Calculated properties

formula & symmetry & theory & min. optical phonon freq. at Γ (imag. as negative) [cm^-1] \\
\hline
Ta$_{8}$Sb & No. 139 & PET-OMat-S (machine-learned potential) & 56.48 \\